Calculated properties

Ca-doped monoclinic HfO$_{2}$ (P21/c) with Ca on 3.12% of cation sites and charge-compensating vacancies on 1.56% of O sites, epitaxial constraint: polar phase (111), biaxial strain -1%, orientation of lowest energy for this phase, 1 SQS, Hf$_{31}$CaO$_{63}$ | r2SCAN+rVV10 (remark: the monoclinic phase is strongly distorted) | effective coordination number (ECN) of Ca 5.7 | average first-shell bond length of Ca 2.265 Å | effective coordination number (ECN) of Hf 6.3 | average first-shell bond length of Hf 2.110 Å | effective coordination number (ECN) of O 3.2 | average first-shell bond length of O 2.116 Å